DFT results

1. reaction Pt(MeCp)(CH3)3(g) + 9 (CH3)2NNH2(g) → Pt(s) + 9 CH3NCH2(g) + 9 HCN(g) + 17 H2(g): RPBE//rev-vdW-DF2 (remark: this method missed its lab check, putting depositions too far uphill) ΔE$_{elec}$ of reaction 12.72 eV, free energy of reaction, ΔG$_r$, at 200 °C and a partial pressure of 1 bar for each gas -8.86 eV, free energy of reaction, ΔG$_r$, at 300 °C and a partial pressure of 1 bar for each gas -12.38 eV, free energy of reaction, ΔG$_r$, at 400 °C and a partial pressure of 1 bar for each gas -15.95 eV
2. amorphous indium gallium zinc oxide with an atomic ratio of In:Ga:Zn = 1:2:1, H atom (neighbours Ga at 1.58 Å (which has 3 O); nearest O at 2.45 and 2.64 Å) at an O vacancy with one H 2.0 Å away (charge 0; as H on metal; the missing O was bonded to 2 Ga and 1 Zn; the metals nearest to the vacant site are Ga at 1.6 Å, Zn at 2.1 Å, Ga at 2.3 Å, Ga at 3.1 Å and Zn at 3.1 Å): HSE06 on r²SCAN geometries (remark: not checked against measurements; a learned potential made the glass; this form is never the stable one in HSE06) isotropic hyperfine coupling a$_{iso}$(¹H) 31.4 MHz, ¹H hyperfine interaction along the principal axis of weakest coupling 27.9 MHz, principal value of A(¹H) with the second-largest magnitude 29.2 MHz, largest-magnitude principal value of the ¹H hyperfine tensor 37.0 MHz
3. amorphous In-Zn-O with In:Zn = 1:1, O atom (bonded to 2 In and 2 Zn; 3.00 Å from the defect) at an O vacancy with one H 3.6 Å away (charge -1; as H on metal; the missing O was bonded to 1 In and 3 Zn; the metals nearest to the vacant site are In at 2.0 Å, Zn at 2.1 Å, In at 2.4 Å, In at 2.6 Å and Zn at 3.1 Å): DFT (r2SCAN) (remark: such values missed their lab check; a learned potential made the glass; it may ionize in a larger cell; metals trap two of the electrons, and in HSE06 such forms are almost never as stable as charge +1) nuclear quadrupole coupling constant C_Q of ¹⁷O 1.47 MHz, electric field gradient asymmetry parameter 0.67
4. HfZrO$_4$ (HZO) in No. 7, La$_{Zr}$–Sc$_{Hf}$ complex, polar orthorhombic phase, alternating Hf/Zr (001) layers, charge state 0: DFT (r2SCAN) Bader effective charge of an individual O atom at a distance of 3.0 Å from the defect center -1.33 e, Bader effective charge of an individual O atom at a distance of 3.2 Å from the defect center -1.34 e, Bader effective charge of an individual Zr atom at a distance of 3.4 Å from the defect center 2.65 e, average Bader charge of 2 O atoms 3.6 Å from the defect center -1.32 e, Bader effective charge of an individual O atom at a distance of 3.7 Å from the defect center -1.34 e, Bader effective charge of an individual O atom at a distance of 3.8 Å from the defect center -1.35 e
5. polar o-ZrO$_2$ co-doped with cation-site Al (6.25%) and anion-site Cl (3.12%), zero pressure, one Zr$_{30}$Al$_2$O$_{62}$Cl$_2$ SQS: hybrid DFT (HSE06) (remark: not checked against measurements) average ion-clamped dielectric constant ε$_∞$ 4.59
6. hydroxylated ZrO$_2$(-111) (monoclinic) bearing 2.3 terminal OH/nm², 2.3 bridging OH/nm² and 2.3 H$_2$O/nm², etch step *Zr + *OH + HF(g) + NH3(g) → *Zr-F + H2O(g) + NH3(g) (HF turning OH into H2O, with NH3 as the proton's relay), simulation box with 1.33 nm² in-plane area: RPBE//r²SCAN+rVV10 (remark: not checked against measurements; a better way to the gas may need less; a higher saddle may lie on the way; the saddle covers only a later part of the step) overall E$_a$ (max. rise from any state to a later one, incl. desorption) 0.76 eV
7. perovskite KNbO3, stress-free, space group R3m, pseudocubic axes a ≤ b ≤ c, single domain at 0 K and fixed strain: DFT (PBEsol) (remark: the same calculation in r2SCAN+rVV10 missed its lab check; the cell is polar, so this may be a frozen ferroelectric's response; one mode may be slightly unstable) large-signal ε$_r$ (E ∥ b, ±1 MV/cm) 49.9, induced polarization along b at 1 MV/cm (stiffer sense) 3.45 μC/cm2, dielectric energy density at 1 MV/cm applied in the less easily polarised sense of the b axis 1.65 J/cm³, b-axis polarization induced by a 1 MV/cm field of the softer polarity 5.21 μC/cm2, stored energy density at 1 MV/cm along the b axis for the softer field polarity 2.87 J/cm³
8. aqueous reaction of the H$_2$F$_3$⁻ ion with BF$_2$-OSi(OH)$_3$ (a model cluster for borosilicate glass) that breaks the B–O bond, 3 additional explicit H₂O, etchant at 1 mol L⁻¹, associative reaction path: PBE0-D3(BJ)/SMD//B3LYP-D4 (remark: this method missed its lab check; in ωB97M-V/SMD it lies below a neighboring minimum, so is no barrier from that side) Gibbs free energy change from the isolated reactants to the second transition state (hydrogen transfer) at 25 °C -23.2 kJ/mol
9. β-phase Si$_3$N$_4$ (0001) surface functionalized with NH$_2$ at 6.0 groups/nm² and NH at 6.0 groups/nm², etch step (*N)2(*NH)Si(OCH3) + HF(g) → (*N)2SiF(OCH3)···*NH2 (HF adding across the Si-N back bond (to *NH)), simulation box with 1.50 nm² in-plane area: HSE06-D3(BJ)//r²SCAN+rVV10 with a ωB97M-V cluster correction (remark: r2SCAN+rVV10 missed its lab check on barriers) barrier height ΔE‡ above the adsorbed pre-reaction complex 1.53 eV
10. pristine C54 TiSi$_2$(001), C atom (bonded to O and Mo, and to 2 Si and Ti of the surface; one of 2 alike) of intact adsorbed Mo(CO)6, surface coverage 0.64 nm⁻²: RPBE ΔSCF on r²SCAN+rVV10 geometries (remark: not checked against measurements; the thin slab distorts; the surface is metastable, as it has a lower form; at best metastable, as a reacted form is lower) C 1s core-level shift (work function of the adsorbate-free surface added) with respect to C bound to O and Mo in gaseous molybdenum hexacarbonyl -5.18 eV
11. tantalum nitride (Ta$_4$N$_5$) in No. 87, W$_{Ta}$ center, element-rich limits at μ$_i$ = μ$_i$(pure element) or where a vacancy formation energy reaches zero, other compounds neglected: RPBE on r²SCAN geometries (remark: not checked against measurements) heat of solution of bulk tungsten at the Ta-rich limit 2.09 eV, heat of solution of bulk tungsten at the N-rich limit 0.32 eV
12. the reaction CH3OH* → CH2OH* + H* on Al-terminated Ni2Al3(10-11): r²SCAN+rVV10//rev-vdW-DF2 (remark: the same calculation in rev-vdW-DF2 missed its lab check) reaction barrier measured from the adsorbed reactant 1.41 eV, apparent activation energy relative to the gas-phase reactant 0.38 eV
13. amorphous In-Ga-Zn oxide (In:Ga:Zn = 3:1:1), O atom (bonded to 2 In and 1 Zn; 3.66 Å from the defect) at an O vacancy with one H 3.9 Å away (charge +1; as H on metal; the missing O was bonded to 1 In and 3 Zn; the metals nearest to the vacant site are Zn at 2.0 Å, Zn at 2.1 Å, Zn at 2.4 Å, In at 2.5 Å and In at 3.0 Å): DFT (r2SCAN) (remark: such values missed their lab check; a learned potential made the glass) nuclear quadrupole coupling constant C_Q of ¹⁷O 4.71 MHz, electric field gradient asymmetry parameter 0.83
14. amorphous Ga-Zn oxide (Ga:Zn = 1:1), O atom (bonded to 2 Ga and 1 Zn; 3.42 Å from the defect) at interstitial H (charge -1; as H on metal; nearest metals Ga at 1.5 Å, Zn at 2.8 Å, Zn at 2.9 Å, Ga at 3.1 Å and Ga at 3.2 Å): DFT (r2SCAN) (remark: such values missed their lab check; a learned potential made the glass; usually not the lowest form at this charge) nuclear quadrupole coupling constant C_Q of ¹⁷O 6.21 MHz, electric field gradient asymmetry parameter 0.24
15. Si (silicon), Pt$_{Si}$–Li$_{i}$ complex, charge 0, spin 1/2, about C1 symmetry, nucleus: Si with 3 Si at 2.35 to 2.38 Å, 1 Pt at 2.36 Å and 1 Li at 2.67 Å, 2.36 Å from the atom with the most spin: DD-PBE0 on HSE06 geometries (remark: the ground state is unsure; the isotropic part lacks core polarization) isotropic ²⁹Si hyperfine parameter A$_{iso}$ -84.3 MHz, silicon-29 dipolar hyperfine coupling constant (A∥ − A$_{iso}$)/2 -18.4 MHz
16. Ni solute at the Σ13(431)[-111] symmetric tilt grain boundary of fcc Cu, solute coverage 1.02 atoms/nm²: DFT (PBEsol) (remark: the same calculation in r2SCAN missed its lab check; the solute's site lies off the boundary plane) segregation energy at the most favorable segregation site, referenced to the lowest-energy bulk Cu site (negative means segregation is favorable) 0.02 eV